Simulation summary

Si at the Σ3 (112)[1-10] symmetric tilt grain boundary of bcc Mo, lowest-energy site, one solute atom per 0.73 nm²
functional: DFT (r2SCAN)
minimum Si-Mo distance from the solute: 2.65 angstrom
Bader charge of the silicon solute: -0.58 e
silicon solute atomic volume from Voronoi analysis: 15.6 Å^3

Si segregant at the N-terminated Mo(110)/TiN(111) coincidence interface, most stable site, solute coverage 1 atom per 0.98 nm², 14:13 coincidence cell, 0.8° rotation, TiN strained 0.2% and -2.7%
functional: DFT (r2SCAN)
remark: an idealized interface, with no sites tried inside the TiN
minimum Si-Mo distance from the solute: 2.64 angstrom
Bader charge of the silicon solute: -0.56 e
silicon solute atomic volume from Voronoi analysis: 15.8 Å^3